DFT results

Pd_Te defect in a free-standing 2H-MoTe₂ monolayer by HSE06 (remark: a hybrid suits the metal reservoir poorly; not checked against measurements) => formation energy when neutral (from fcc Pd and solid Te) 1.93 eV
adatom of Mo on free-standing monolayer MoS2 (2H) under 2% biaxial compression by HSE06 (remark: the same atoms are lower as another defect; not checked against measurements) => E_form (neutral, bcc Mo reference) 4.70 eV, neutral defect formation energy (Mo-rich) 4.70 eV, neutral defect formation energy (S-rich) 7.58 eV
Fe_W-V_S defect pair in a free-standing 2H-WS₂ monolayer by r2SCAN+rVV10 (remark: a lower bound, as the guest's own compounds aren't counted; not checked against measurements) => neutral defect formation energy (W-rich, Fe from bcc Fe) 3.84 eV, neutral defect formation energy (S-rich, Fe from bcc Fe) 2.56 eV
an adatom of H on free-standing monolayer WSe2 (2H) under 4% biaxial tension by rev-vdW-DF2 (remark: depends on the cell's size; the same atoms are lower as another defect; not checked against measurements) => E^f[D^0] with H₂(g) as the reservoir 1.63 eV
O_Se adjacent to V_Se in the same Se plane, free-standing 2H-MoSe₂ single layer by rev-vdW-DF2 (remark: a lower bound, as the guest's own compounds aren't counted; not checked against measurements) => formation energy at q = 0 under molybdenum-rich conditions with O₂ gas as the oxygen source -0.86 eV, formation energy at q = 0 under selenium-rich conditions with O₂ gas as the oxygen source 0.98 eV
substitutional Ga on the N site (Ga_N) in freestanding monolayer h-BN by r2SCAN+rVV10 (remark: depends on the cell's size; a lower bound, as the guest's own compounds aren't counted; not checked against measurements) => uncharged-defect formation energy (B-rich, μ_Ga from solid Ga) 6.18 eV, uncharged-defect formation energy (N-rich, μ_Ga from solid Ga) 8.87 eV
Ni adsorbed on free-standing single-layer InSe by HSE06 (remark: the same atoms are lower as another defect; a hybrid suits the metal reservoir poorly; not checked against measurements) => defect formation energy in the neutral charge state, with the Ni chemical potential set by fcc Ni 1.92 eV
substitutional Re on the Hf site in freestanding 1T-HfS₂ monolayer by r2SCAN+rVV10 (remark: a lower bound, as the guest's own compounds aren't counted; not checked against measurements) => E_f(q = 0), Hf-rich, μ_Re = μ(hcp Re) 4.88 eV, E_f(q = 0), S-rich, μ_Re = μ(hcp Re) -0.33 eV
OH_S in free-standing monolayer 1T-SnS₂ by r2SCAN+rVV10 (remark: depends on the cell's size; a lower bound, as the guest's own compounds aren't counted; not checked against measurements) => ΔH_f of the neutral defect, Sn-rich, O referenced to O₂ gas and H to H₂ gas -2.29 eV, ΔH_f of the neutral defect, S-rich, O referenced to O₂ gas and H to H₂ gas -1.60 eV
freestanding 1T-HfSe₂ monolayer with one Hf adatom by HSE06 (remark: depends on the cell's size; not checked against measurements) => q = 0 formation energy w.r.t. hcp Hf 1.96 eV, neutral defect formation energy (Hf-rich) 1.96 eV, neutral defect formation energy (Se-rich) 6.61 eV
Ge substitutional at the Sn site of freestanding single-layer SnO by HSE06 (remark: not checked against measurements) => formation energy when neutral (from diamond-structure Ge and α-Sn) 0.35 eV
an adatom of O on free-standing monolayer PdSe2 (pentagonal) by r2SCAN+rVV10 (remark: not checked against measurements) => E^f[D^0] with O₂(g) as the reservoir -0.36 eV
Ru on Pt's site in free-standing monolayer 1T-PtSe2 by r2SCAN+rVV10 (remark: a lower bound, as the guest's own compounds aren't counted; not checked against measurements) => E_f(q = 0), Pt-rich, μ_Ru = μ(hcp Ru) 1.22 eV, E_f(q = 0), Se-rich, μ_Ru = μ(hcp Ru) 0.16 eV
V_Se in free-standing monolayer GaSe by HSE06 (remark: not checked against measurements) => neutral defect formation energy relative to bulk Se 3.01 eV, neutral defect formation energy (Ga-rich) 1.59 eV, neutral defect formation energy (Se-rich) 3.01 eV